compound	space group	method	ρ [g cm⁻³]	energy relative to the most stable decomposition products [meV atom⁻¹]	cohesive energy [eV per atom]
antiperovskite PbCa3O	-	r2SCAN	5.04	-47	4.15
Hg2SeS	P3121	r2SCAN+rVV10	8.51	5	2.06